Calculated properties

Task: estimate the PBEsol+U+V (U and V by linear response) result for BiRuO5 (P1) (element: Ru).
Answer: maximum local magnetic moment (PBEsol+U+V) 0.50 μB